First-principles data

Within r2SCAN+rVV10, Na3N [Pm-3m] is found to have a plasma frequency of 0.56 eV, a rms Fermi velocity of 1.86 ×10⁵ m/s and a resistivity times mean free path of 422 ×10⁻¹⁶ Ω m².

Within r²SCAN, Ba2Pd6SnSb [C2/m] is found to have a plasma frequency of 2.66 eV, a rms Fermi velocity of 3.97 ×10⁵ m/s, a resistivity times mean free path of 29.8 ×10⁻¹⁶ Ω m², a lowest plasma frequency of 2.09 eV, a highest plasma frequency of 2.95 eV and a resistivity times mean free path along best axis of 24.4 ×10⁻¹⁶ Ω m².

Within r²SCAN, BaZn9Al2 [I41/amd] is found to have a plasma frequency of 4.24 eV, a rms Fermi velocity of 6.18 ×10⁵ m/s, a resistivity times mean free path of 18.0 ×10⁻¹⁶ Ω m², a lowest plasma frequency of 3.84 eV, a highest plasma frequency of 4.94 eV and a resistivity times mean free path along best axis of 14.2 ×10⁻¹⁶ Ω m².

BaLa3Al2 [Pmc21] was studied in r²SCAN, where its plasma frequency equals 1.86 eV, its rms Fermi velocity equals 2.17 ×10⁵ m/s, its resistivity times mean free path equals 33.2 ×10⁻¹⁶ Ω m², its lowest plasma frequency equals 1.45 eV, its highest plasma frequency equals 2.16 eV and its resistivity times mean free path along best axis equals 25.1 ×10⁻¹⁶ Ω m².

HfZr2Ni2Pd2P4 [Pm] was studied in r²SCAN, where its plasma frequency equals 1.17 eV, its rms Fermi velocity equals 2.20 ×10⁵ m/s, its resistivity times mean free path equals 90.7 ×10⁻¹⁶ Ω m², its lowest plasma frequency equals 0.95 eV, its highest plasma frequency equals 1.35 eV and its resistivity times mean free path along best axis equals 78.0 ×10⁻¹⁶ Ω m².

Ba4SrBi3O12 [Im-3m] was studied in r²SCAN, where its plasma frequency equals 1.83 eV, its rms Fermi velocity equals 3.95 ×10⁵ m/s and its resistivity times mean free path equals 59.6 ×10⁻¹⁶ Ω m².

Within r²SCAN, MgTiIrGa [F-43m] is found to have a plasma frequency of 2.25 eV, a rms Fermi velocity of 3.03 ×10⁵ m/s and a resistivity times mean free path of 30.8 ×10⁻¹⁶ Ω m².

Within r²SCAN, Sr2Ir3Zn2 [C2/m] is found to have a plasma frequency of 2.54 eV, a rms Fermi velocity of 4.15 ×10⁵ m/s, a resistivity times mean free path of 32.7 ×10⁻¹⁶ Ω m², a lowest plasma frequency of 1.76 eV, a highest plasma frequency of 3.29 eV and a resistivity times mean free path along best axis of 20.5 ×10⁻¹⁶ Ω m².